the Sc-Co-Ni-In compound ScCoNiIn (F4̄3m) was studied in DFT (r2SCAN), where its reflectance (λ = 450 nm) equals 42 %, its reflectance (λ = 550 nm) equals 53 %, its reflectance (λ = 633 nm) equals 50 % and its reflectance (λ = 650 nm) equals 50 %.
CaAgAs (P21/m) was studied in DFT (r2SCAN), where its nearest-neighbour bond length d(Ag–As) equals 2.74 Å and its nearest-neighbour bond length d(Ca–As) equals 2.97 Å.